Relaxed structures from a DFT study of AlCp adsorbed on Al-terminated Ni2Al3(10-11)

They can include metastable forms and reference structures, such as a clean host or a free molecule. Learned potentials proposed many of the starting structures, and made any amorphous part.

A slab (Al61C5H5Ni30), relaxed in rev-vdW-DF2 with the first 50 atoms held:
101
Lattice="11.7163 0 0 -5.5533 10.3166 0 0 0 25" pbc="T T F"
Al 5.361 1.13 6
Al 1.908 3.193 6
Al -1.546 5.256 6
Al 6.716 7.32 6
Al 3.262 9.383 6
Al 2.685 0.572 6.107
Al 8.154 1.882 6.054
Al -0.769 2.635 6.107
Al 4.7 3.946 6.054
Al 7.493 4.698 6.107
Al 1.246 6.009 6.054
Al 4.039 6.762 6.107
Al -2.208 8.072 6.054
Al 0.585 8.825 6.107
Al 6.055 10.136 6.054
Ni 9.837 0.777 7.418
Ni 6.383 2.841 7.418
Ni 2.929 4.904 7.418
Ni -0.524 6.967 7.418
Ni -3.978 9.031 7.418
Ni 7.162 0.221 7.528
Ni 3.708 2.284 7.528
Ni 0.254 4.348 7.528
Ni -3.2 6.411 7.528
Ni 5.063 8.474 7.528
Al 2.598 0.427 8.839
Al -0.856 2.49 8.839
Al 7.407 4.553 8.839
Al 3.953 6.617 8.839
Al 0.499 8.68 8.839
Al 5.391 1.179 8.892
Al 8.184 1.932 8.946
Al 1.937 3.243 8.892
Al 4.73 3.995 8.946
Al -1.517 5.306 8.892
Al 1.276 6.059 8.946
Al 6.746 7.369 8.892
Al -2.178 8.122 8.946
Al 3.292 9.433 8.892
Al 6.085 10.185 8.946
Ni 7.074 0.074 10.257
Ni 3.62 2.138 10.257
Ni 0.166 4.201 10.257
Ni -3.287 6.264 10.257
Ni 4.975 8.328 10.257
Ni 0.945 1.582 10.366
Ni 9.207 3.645 10.366
Ni 5.753 5.708 10.366
Ni 2.299 7.771 10.366
Ni -1.155 9.835 10.366
Al 8.112 1.802 11.635
Al 4.657 3.867 11.633
Al 2.603 0.429 11.7
Al 1.991 3.286 11.729
Al 7.413 4.559 11.694
Al 1.169 5.905 11.714
Al 3.983 6.658 11.712
Al -2.248 7.991 11.655
Al 0.493 8.694 11.708
Al 3.31 9.494 11.732
Al 5.995 10.03 11.702
Al 5.417 1.214 11.78
Al -0.821 2.561 11.775
Al -1.516 5.35 11.82
Al 6.792 7.41 11.757
Ni 0.829 1.418 13.136
Ni 2.215 7.627 13.138
Ni 9.907 0.844 13.22
Ni 9.087 3.452 13.193
Ni 2.98 5.029 13.201
Ni 5.649 5.523 13.187
Ni -1.278 9.661 13.238
Ni 6.419 2.934 13.266
Ni -0.444 7.046 13.285
Ni -3.927 9.133 13.282
Al 2.693 0.745 14.448
Al 7.99 1.568 14.373
Al 1.716 3.323 14.355
Al 4.451 3.647 14.384
Al 7.576 4.829 14.407
Al 6.638 7.372 14.432
Al -2.388 7.744 14.409
Al 3.371 9.335 14.401
Al 5.339 1.131 14.486
Al 4.064 6.769 14.509
Al 0.659 8.921 14.454
Al -1.466 5.18 14.552
Al -0.879 2.517 14.726
Al 1.299 6.054 14.74
Al 6.025 10.057 14.692
Al 0.262 4.434 16.401
C -0.03 0.455 16.618
C -0.711 1.843 16.711
C 1.372 0.739 17.028
H 9.985 1.805 17.122
H -3.395 10.292 17.069
H 5.669 9.997 17.262
C 1.522 2 17.525
C 0.241 2.749 17.541
H 2.461 2.397 17.921
H -0.091 2.976 18.572

A slab (Al61C5H5Ni30), relaxed in rev-vdW-DF2 with the first 50 atoms held:
101
Lattice="11.7163 0 0 -5.5533 10.3166 0 0 0 25" pbc="T T F"
Al 5.361 1.13 6
Al 1.908 3.193 6
Al -1.546 5.256 6
Al 6.716 7.32 6
Al 3.262 9.383 6
Al 2.685 0.572 6.107
Al 8.154 1.882 6.054
Al -0.769 2.635 6.107
Al 4.7 3.946 6.054
Al 7.493 4.698 6.107
Al 1.246 6.009 6.054
Al 4.039 6.762 6.107
Al -2.208 8.072 6.054
Al 0.585 8.825 6.107
Al 6.055 10.136 6.054
Ni 9.837 0.777 7.418
Ni 6.383 2.841 7.418
Ni 2.929 4.904 7.418
Ni -0.524 6.967 7.418
Ni -3.978 9.031 7.418
Ni 7.162 0.221 7.528
Ni 3.708 2.284 7.528
Ni 0.254 4.348 7.528
Ni -3.2 6.411 7.528
Ni 5.063 8.474 7.528
Al 2.598 0.427 8.839
Al -0.856 2.49 8.839
Al 7.407 4.553 8.839
Al 3.953 6.617 8.839
Al 0.499 8.68 8.839
Al 5.391 1.179 8.892
Al 8.184 1.932 8.946
Al 1.937 3.243 8.892
Al 4.73 3.995 8.946
Al -1.517 5.306 8.892
Al 1.276 6.059 8.946
Al 6.746 7.369 8.892
Al -2.178 8.122 8.946
Al 3.292 9.433 8.892
Al 6.085 10.185 8.946
Ni 7.074 0.074 10.257
Ni 3.62 2.138 10.257
Ni 0.166 4.201 10.257
Ni -3.287 6.264 10.257
Ni 4.975 8.328 10.257
Ni 0.945 1.582 10.366
Ni 9.207 3.645 10.366
Ni 5.753 5.708 10.366
Ni 2.299 7.771 10.366
Ni -1.155 9.835 10.366
Al 8.101 1.8 11.649
Al 4.643 3.884 11.642
Al -2.235 7.993 11.642
Al 6.008 10.049 11.649
Al 2.619 0.434 11.71
Al -0.837 2.521 11.732
Al 7.403 4.574 11.709
Al 1.176 5.891 11.674
Al 5.403 1.238 11.77
Al 1.972 3.268 11.762
Al -1.511 5.349 11.762
Al 4.007 6.664 11.756
Al 6.792 7.408 11.77
Al 0.515 8.751 11.756
Al 3.316 9.473 11.766
Ni 2.195 7.596 13.007
Ni 0.84 1.401 13.19
Ni 9.098 3.467 13.19
Ni 2.945 4.993 13.229
Ni -0.453 7.023 13.229
Ni 9.876 0.841 13.26
Ni 6.431 2.949 13.268
Ni 5.616 5.521 13.273
Ni -3.905 9.124 13.268
Ni -1.254 9.626 13.273
Al 2.762 0.732 14.437
Al 8.012 1.636 14.437
Al 1.758 3.285 14.446
Al 4.456 3.599 14.388
Al 7.598 4.842 14.437
Al -1.395 5.168 14.446
Al -2.397 7.692 14.388
Al 5.905 9.893 14.438
Al 5.433 1.062 14.466
Al -0.794 2.594 14.529
Al 6.623 7.35 14.465
Al 3.22 9.312 14.47
Al 3.939 6.743 14.63
Al 0.617 8.727 14.63
Al 1.237 5.994 14.671
Al 2.196 7.595 16.611
H 2.616 9.939 18.321
H 4.524 8.023 18.39
C 3.454 7.862 18.501
C 2.448 8.873 18.455
C 1.184 8.235 18.611
H 0.215 8.729 18.588
H 3.297 5.64 18.707
C 2.808 6.61 18.679
C 1.409 6.841 18.746
H 0.641 6.077 18.83

A slab (Al61C5H5Ni30), relaxed in rev-vdW-DF2 with the first 50 atoms held:
101
Lattice="11.7163 0 0 -5.5533 10.3166 0 0 0 25" pbc="T T F"
Al 5.361 1.13 6
Al 1.908 3.193 6
Al -1.546 5.256 6
Al 6.716 7.32 6
Al 3.262 9.383 6
Al 2.685 0.572 6.107
Al 8.154 1.882 6.054
Al -0.769 2.635 6.107
Al 4.7 3.946 6.054
Al 7.493 4.698 6.107
Al 1.246 6.009 6.054
Al 4.039 6.762 6.107
Al -2.208 8.072 6.054
Al 0.585 8.825 6.107
Al 6.055 10.136 6.054
Ni 9.837 0.777 7.418
Ni 6.383 2.841 7.418
Ni 2.929 4.904 7.418
Ni -0.524 6.967 7.418
Ni -3.978 9.031 7.418
Ni 7.162 0.221 7.528
Ni 3.708 2.284 7.528
Ni 0.254 4.348 7.528
Ni -3.2 6.411 7.528
Ni 5.063 8.474 7.528
Al 2.598 0.427 8.839
Al -0.856 2.49 8.839
Al 7.407 4.553 8.839
Al 3.953 6.617 8.839
Al 0.499 8.68 8.839
Al 5.391 1.179 8.892
Al 8.184 1.932 8.946
Al 1.937 3.243 8.892
Al 4.73 3.995 8.946
Al -1.517 5.306 8.892
Al 1.276 6.059 8.946
Al 6.746 7.369 8.892
Al -2.178 8.122 8.946
Al 3.292 9.433 8.892
Al 6.085 10.185 8.946
Ni 7.074 0.074 10.257
Ni 3.62 2.138 10.257
Ni 0.166 4.201 10.257
Ni -3.287 6.264 10.257
Ni 4.975 8.328 10.257
Ni 0.945 1.582 10.366
Ni 9.207 3.645 10.366
Ni 5.753 5.708 10.366
Ni 2.299 7.771 10.366
Ni -1.155 9.835 10.366
Al 8.1 1.8 11.637
Al 1.199 5.922 11.637
Al -2.261 7.988 11.636
Al 6.006 10.049 11.636
Al -0.841 2.51 11.711
Al 4.643 3.85 11.665
Al 7.421 4.577 11.708
Al 3.966 6.641 11.708
Al 0.51 8.702 11.71
Al 2.631 0.482 11.762
Al 5.418 1.213 11.789
Al 1.954 3.282 11.79
Al -1.491 5.346 11.764
Al 6.764 7.401 11.766
Al 3.315 9.474 11.764
Ni 0.837 1.387 13.173
Ni 6.438 2.934 13.223
Ni 9.111 3.461 13.181
Ni 2.986 4.996 13.223
Ni 5.643 5.523 13.199
Ni 2.182 7.6 13.181
Ni -3.947 9.084 13.247
Ni -1.276 9.647 13.172
Ni 9.872 0.86 13.258
Ni -0.468 7.037 13.258
Al 7.974 1.633 14.418
Al 1.113 5.734 14.419
Al -2.364 7.787 14.415
Al 5.878 9.864 14.415
Al 5.33 1.115 14.524
Al -0.724 2.67 14.473
Al 1.907 3.161 14.527
Al 4.58 3.745 14.501
Al 7.536 4.742 14.473
Al -1.536 5.22 14.463
Al 4.057 6.82 14.473
Al 6.696 7.287 14.474
Al 0.595 8.883 14.473
Al 3.225 9.374 14.463
Al 2.619 0.461 14.614
Al 3.572 2.066 16.419
H 4.608 4.287 18.055
H 5.944 1.941 18.212
C 4.165 3.308 18.218
C 4.869 2.071 18.307
H 1.969 3.758 18.31
C 2.774 3.029 18.363
C 3.913 1.037 18.515
H 1.681 1.097 18.645
C 2.625 1.629 18.551
H -1.421 10.291 18.581

A slab (Al61C5H5Ni30), relaxed in rev-vdW-DF2 with the first 50 atoms held:
101
Lattice="11.7163 0 0 -5.5533 10.3166 0 0 0 25" pbc="T T F"
Al 5.361 1.13 6
Al 1.908 3.193 6
Al -1.546 5.256 6
Al 6.716 7.32 6
Al 3.262 9.383 6
Al 2.685 0.572 6.107
Al 8.154 1.882 6.054
Al -0.769 2.635 6.107
Al 4.7 3.946 6.054
Al 7.493 4.698 6.107
Al 1.246 6.009 6.054
Al 4.039 6.762 6.107
Al -2.208 8.072 6.054
Al 0.585 8.825 6.107
Al 6.055 10.136 6.054
Ni 9.837 0.777 7.418
Ni 6.383 2.841 7.418
Ni 2.929 4.904 7.418
Ni -0.524 6.967 7.418
Ni -3.978 9.031 7.418
Ni 7.162 0.221 7.528
Ni 3.708 2.284 7.528
Ni 0.254 4.348 7.528
Ni -3.2 6.411 7.528
Ni 5.063 8.474 7.528
Al 2.598 0.427 8.839
Al -0.856 2.49 8.839
Al 7.407 4.553 8.839
Al 3.953 6.617 8.839
Al 0.499 8.68 8.839
Al 5.391 1.179 8.892
Al 8.184 1.932 8.946
Al 1.937 3.243 8.892
Al 4.73 3.995 8.946
Al -1.517 5.306 8.892
Al 1.276 6.059 8.946
Al 6.746 7.369 8.892
Al -2.178 8.122 8.946
Al 3.292 9.433 8.892
Al 6.085 10.185 8.946
Ni 7.074 0.074 10.257
Ni 3.62 2.138 10.257
Ni 0.166 4.201 10.257
Ni -3.287 6.264 10.257
Ni 4.975 8.328 10.257
Ni 0.945 1.582 10.366
Ni 9.207 3.645 10.366
Ni 5.753 5.708 10.366
Ni 2.299 7.771 10.366
Ni -1.155 9.835 10.366
Al 4.673 3.866 11.642
Al 1.199 5.923 11.649
Al -2.261 7.99 11.649
Al 5.998 10.074 11.642
Al 2.595 0.448 11.71
Al 8.084 1.764 11.674
Al 3.973 6.623 11.709
Al 0.518 8.711 11.732
Al 5.397 1.222 11.762
Al -0.801 2.538 11.756
Al 1.983 3.281 11.77
Al 7.423 4.624 11.756
Al -1.492 5.347 11.766
Al 6.758 7.428 11.77
Al 3.327 9.458 11.762
Ni 9.102 3.469 13.007
Ni 9.852 0.867 13.23
Ni 6.455 2.896 13.23
Ni 2.195 7.591 13.19
Ni -1.263 9.657 13.19
Ni 0.808 1.394 13.273
Ni 3.003 4.997 13.268
Ni 5.653 5.499 13.273
Ni -0.486 7.031 13.26
Ni -3.931 9.139 13.268
Al 2.79 0.716 14.437
Al 5.514 1.041 14.446
Al 4.511 3.566 14.388
Al 1.097 5.766 14.437
Al 4.116 6.923 14.437
Al -2.35 7.826 14.438
Al 3.112 9.475 14.446
Al 5.81 9.788 14.388
Al 1.814 3.224 14.466
Al -1.589 5.186 14.47
Al 6.787 7.252 14.466
Al 0.56 8.783 14.529
Al -0.869 2.617 14.63
Al 7.525 4.601 14.631
Al 8.146 1.868 14.673
Al 9.106 3.469 16.612
H -0.694 4.895 18.319
H 8.456 5.745 18.381
C -1.572 4.269 18.456
C 8.79 4.717 18.495
H -0.702 2.209 18.597
C 10.139 2.853 18.617
C 8.792 2.432 18.75
H 6.872 3.582 18.703
C 7.959 3.578 18.676
H 8.453 1.402 18.837

A slab (Al61C5H5Ni30), relaxed in rev-vdW-DF2 with the first 50 atoms held:
101
Lattice="11.7163 0 0 -5.5533 10.3166 0 0 0 25" pbc="T T F"
Al 5.361 1.13 6
Al 1.908 3.193 6
Al -1.546 5.256 6
Al 6.716 7.32 6
Al 3.262 9.383 6
Al 2.685 0.572 6.107
Al 8.154 1.882 6.054
Al -0.769 2.635 6.107
Al 4.7 3.946 6.054
Al 7.493 4.698 6.107
Al 1.246 6.009 6.054
Al 4.039 6.762 6.107
Al -2.208 8.072 6.054
Al 0.585 8.825 6.107
Al 6.055 10.136 6.054
Ni 9.837 0.777 7.418
Ni 6.383 2.841 7.418
Ni 2.929 4.904 7.418
Ni -0.524 6.967 7.418
Ni -3.978 9.031 7.418
Ni 7.162 0.221 7.528
Ni 3.708 2.284 7.528
Ni 0.254 4.348 7.528
Ni -3.2 6.411 7.528
Ni 5.063 8.474 7.528
Al 2.598 0.427 8.839
Al -0.856 2.49 8.839
Al 7.407 4.553 8.839
Al 3.953 6.617 8.839
Al 0.499 8.68 8.839
Al 5.391 1.179 8.892
Al 8.184 1.932 8.946
Al 1.937 3.243 8.892
Al 4.73 3.995 8.946
Al -1.517 5.306 8.892
Al 1.276 6.059 8.946
Al 6.746 7.369 8.892
Al -2.178 8.122 8.946
Al 3.292 9.433 8.892
Al 6.085 10.185 8.946
Ni 7.074 0.074 10.257
Ni 3.62 2.138 10.257
Ni 0.166 4.201 10.257
Ni -3.287 6.264 10.257
Ni 4.975 8.328 10.257
Ni 0.945 1.582 10.366
Ni 9.207 3.645 10.366
Ni 5.753 5.708 10.366
Ni 2.299 7.771 10.366
Ni -1.155 9.835 10.366
Al 8.115 1.793 11.626
Al 4.623 3.862 11.631
Al 6.014 10.059 11.631
Al 2.612 0.456 11.711
Al 5.414 1.227 11.735
Al 7.423 4.573 11.69
Al 1.168 5.914 11.71
Al 3.95 6.621 11.677
Al 6.763 7.42 11.741
Al -2.247 7.95 11.696
Al 0.521 8.71 11.749
Al 3.328 9.469 11.744
Al -0.816 2.55 11.766
Al 1.951 3.274 11.833
Al -1.494 5.335 11.832
Ni 5.658 5.532 13.112
Ni 2.23 7.634 13.142
Ni -1.249 9.678 13.11
Ni 9.881 0.83 13.218
Ni 0.823 1.406 13.219
Ni 6.408 2.923 13.213
Ni 9.096 3.451 13.181
Ni 2.966 5.009 13.246
Ni -3.926 9.094 13.215
Ni -0.478 7.054 13.287
Al 5.274 1.153 14.408
Al 7.952 1.595 14.378
Al 4.564 3.767 14.411
Al 7.478 4.681 14.441
Al 4.141 6.845 14.402
Al 6.837 7.223 14.417
Al 3.244 9.376 14.439
Al 5.899 9.801 14.387
Al 2.683 0.555 14.479
Al -0.877 2.494 14.615
Al 1.97 3.143 14.616
Al -1.672 5.342 14.59
Al 1.268 6.021 14.635
Al 0.602 8.899 14.611
Al -2.307 8.066 14.65
C -0.447 3.371 16.37
C 1.071 3.733 16.352
C -1.187 4.727 16.502
C 1.125 5.278 16.519
Al -0.611 7.523 16.479
H -2.146 4.636 17.038
H 2.02 5.617 17.07
H -0.672 2.707 17.226
H 1.586 3.219 17.185
C -0.2 5.683 17.178
H -0.188 5.564 18.28
